Computed values

## Ru₃Rh (#187), (0001) plane strained biaxially by -0.5%
PBE results
computed band gap: 0.00 eV

## Pt₂Cd₃Sn (#160)
PET-MAD-S 1.6 (machine-learned potential) results
remark: without LO-TO splitting
highest zone-center phonon: 155 cm-1

## IrCo₃ (#187), (0001) plane strained biaxially by +2%
revTPSS results
magnetic moment: 1.38 μB/atom

## Ni₆WO₁₂ (#148)
PBE+U results
formation energy: -1.09 eV/atom

## NaMg₄LaSb₄ (#10)
LDA results
electron effective mass: 0.32 m_e

## Ti₂WMoSi₄ (#25), (001) plane strained biaxially by -3%
PBE results
computed band gap: 0.00 eV

## Al2PAs (R3m), -1.5% uniaxial strain along [0001]
r2SCAN+D4 results
volume: 21.2 Å³/atom

## HfSiP₂I₂ (#6), at a pressure of 0.5 GPa
r2SCAN+D3(BJ) results
lattice constant a: 6.638 Å
lattice constant b: 3.696 Å
lattice constant c: 7.052 Å
density: 5.026 g/cm³
mean distance to the nearest neighbour: 2.453 Å

## Mg₂CdZnO₄ (#123), -1.5% biaxial strain in (100), no Poisson relaxation
PW91 results
remark: without LO-TO splitting
highest zone-center phonon: 588 cm-1

## SrPbTi2O6 (Pmm2)
PBE results
volume: 13.9 Å³/atom

## Pb2ZrTiO6 (Pmm2), -2.4% biaxial strain in the (010) plane
HSE06 results
computed band gap: 3.62 eV

## Sr₂TiNbO₆ (#123), +2.4% strain along [110], no Poisson relaxation
optB88-vdW results
density of states within about 0.2 eV of the Fermi level: 0.205 states/eV per atom

## Ta₆CN₂ (#162), P3̄1m atomic arrangement with 33% mixed pairs
PBE results
computed band gap: 0.00 eV

## IrNi₂Si₆ (#139)
r2SCAN+rVV10 results
computed band gap: 0.00 eV

## LaAgO₂ (#194), at a pressure of 5 GPa
PBE results
static dielectric constant: 11.2

## RuNiGaAl (P4mm), -1% biaxial strain in the (001) plane
r2SCAN results
computed band gap: 0.00 eV